Y₃RuNi₂ (P4/mmm, no. 123)
functional: DFT-HSE06
electronic DOS in a window of about ±0.2 eV centered on the Fermi energy: 0.469 states/eV per atom